Q: What does PET-OMat-S (machine-learned potential) give for Ta2O5 [Pmm2] (+0.5% uniaxial strain along [001])?
A: The energy difference ΔE with respect to the unstrained lattice is 0.264 meV atom⁻¹ and the applied uniaxial stress (σ > 0 for tension) is 1.350 GPa.